Calculated properties

vdW-DF2 predicts that a sheet of TaWReS6 (Cm) (3 layers) (remark: doubtful) has an electron affinity of 5.1 eV.
MGGAC predicts that a film with its surfaces parallel to the (10-10) planes of Rb2NaRhBr6 (about 13 Å thick (on the ordered crystal's own axes), with K for the outermost Rb) has an electron affinity of 3.7 eV.
r2SCAN+D4 predicts that trigonal Na3Bi(10-11) surface (P-3c1, No. 165) (10.3 Å film) has an electron affinity of 3.0 eV.
optB86b-vdW predicts that orthorhombic Cs2PdS2(0 1 0) surface (Immm, No. 71) (18.4 Å film) has an electron affinity of 3.1 eV.